Simulation summary

| formula | symmetry | system | method | remark | result | lab value |
|---|---|---|---|---|---|---|
| NiCu2O4 | Imma, orthorhombic | - | r²SCAN | doubtful: it includes the strain energy of another functional's geometry | formation energy -0.8 eV/atom | - |
| Ta2O5 | Pmmn, orthorhombic | (010) surface plane, 19.5 Å film | HSE06@PBE | - | electron affinity 4.0 eV | Ta2O5 (phase not stated): electron affinity 3.2 eV |